First-principles data

When the (0 0 1) face of ordered Mg0.5Hg0.5O (C2/c) (10.7-Å-thick slab) is calculated with r²SCAN-L, the CBM depth below vacuum is 3.36 eV.
We ran DFT-PBEsol on ordered ZnSe0.2Te0.8 (I-4) and found that its V/N is 26.7 Å³/atom.
We ran DFT-PBEsol on an arsenic substitutional on selenium (As_Se) (site 1 of 5) in a sheet of NbW4S5Se5 (1 out of 10) (remark: doubtful) and found that its WF is 5.53 eV.
We ran r²SCAN+SOC on the (010) surface of Hf3Pt2PdZnIn2 (Amm2) (19.3 Å film) and found that its WF is 4.34 eV.